Formula & Case & Functional & Remark & Result \\
\hline
amorphous InGaZnO4 (cooled at 3 K/ps) & In atom (bonded to 5 O; to 6 O without the defect; 2.75 Å from the defect) at interstitial H (charge -1; as a hydroxyl; nearest metals Ga at 2.4 Å, Ga at 2.4 Å, In at 2.6 Å, In at 2.7 Å and In at 2.9 Å) & HSE06 on r2SCAN geometries & such values missed their lab check, which had only other elements; a learned potential made the glass; metals trap two of the electrons, and in HSE06 such forms are almost never as stable as charge +1 & ¹¹⁵In C_Q 400 MHz \\
amorphous-phase In2O3 & In atom (bonded to 6 O; 3.46 Å from the defect) at interstitial H (charge +1; as a hydroxyl; nearest metals In at 2.6 Å, In at 2.6 Å, In at 2.6 Å, In at 3.1 Å and In at 3.5 Å) & HSE06 on r2SCAN geometries & such values missed their lab check, which had only other elements; a learned potential made the glass & ¹¹⁵In C_Q -215 MHz \\
amorphous phase of In-Ga-Zn-O with 4:1:1 cation stoichiometry & In atom (bonded to 5 O; 2.41 Å from the defect) at interstitial H (charge -1; as a hydroxyl; nearest metals Zn at 2.2 Å, In at 2.4 Å, In at 2.6 Å, Ga at 2.7 Å and Zn at 3.2 Å) & LAK on r2SCAN geometries & such values missed their lab check, which had only other elements; a learned potential made the glass; the structure isn't a minimum in HSE06; metals trap two of the electrons, and in HSE06 such forms are almost never as stable as charge +1; includes a lasting rearrangement of the glass & ¹¹⁵In C_Q 174 MHz \\
a-In-Ga-O (cation ratio In:Ga = 1:1) & In atom (bonded to 6 O; 3.98 Å from the defect) at an O vacancy holding one H (charge -1; as H on metal; the missing O was bonded to 4 In; nearest metals In at 2.1 Å, In at 2.3 Å, In at 2.3 Å, In at 2.6 Å and Ga at 3.1 Å) & r2SCAN meta-GGA & such values missed their lab check, which had only other elements; a learned potential made the glass; it may ionize in a larger cell; metals trap two of the electrons, and in HSE06 such forms are almost never as stable as charge +1; the sign means little, as η is near 1 & ¹¹⁵In C_Q -96 MHz; quadrupolar asymmetry parameter η_Q 0.90 \\
amorphous phase of In-Ga-Zn-O with 2:1:1 cation stoichiometry & In atom (bonded to 6 O; 2.46 Å from the defect) at an O vacancy (charge +2; the missing O was bonded to 3 In; nearest metals In at 2.2 Å, In at 2.5 Å, Ga at 2.7 Å, Zn at 2.7 Å and Zn at 2.8 Å) & LAK on r2SCAN geometries & such values missed their lab check, which had only other elements; a learned potential made the glass; includes a lasting rearrangement of the glass & ¹¹⁵In C_Q 209 MHz \\
amorphous phase of In-Ga-Zn-O with 5:1:3 cation stoichiometry & In atom (bonded to 5 O; to 6 O without the defect; 2.92 Å from the defect) at interstitial H (charge -1; as a hydroxyl; nearest metals Ga at 2.4 Å, In at 2.4 Å, In at 2.7 Å, Ga at 2.9 Å and In at 2.9 Å) & HSE06 on r2SCAN geometries & such values missed their lab check, which had only other elements; a learned potential made the glass; the structure isn't a minimum in HSE06; metals trap two of the electrons, and in HSE06 such forms are almost never as stable as charge +1; includes a lasting rearrangement of the glass & ¹¹⁵In C_Q -295 MHz \\
amorphous phase of In-Ga-Zn-O with 2:1:2 cation stoichiometry & In atom (bonded to 6 O and 1 H; to 6 O without the defect; 1.94 Å from the defect) at interstitial H (charge -1; as H on metal; nearest metals Ga at 1.7 Å, In at 1.9 Å, In at 3.0 Å, Ga at 3.0 Å and In at 3.2 Å) & LAK on r2SCAN geometries & such values missed their lab check, which had only other elements; a learned potential made the glass; usually not the lowest form at this charge & ¹¹⁵In C_Q 139 MHz \\
a-In-Zn-O (cation ratio In:Zn = 5:1) & In atom (bonded to 6 O; 3.54 Å from the defect) at an O vacancy (charge +2; the missing O was bonded to 4 In; nearest metals In at 2.1 Å, In at 2.2 Å, In at 2.3 Å, In at 2.3 Å and In at 3.4 Å) & LAK on r2SCAN geometries & such values missed their lab check, which had only other elements; a learned potential made the glass; includes a lasting rearrangement of the glass & ¹¹⁵In C_Q 169 MHz \\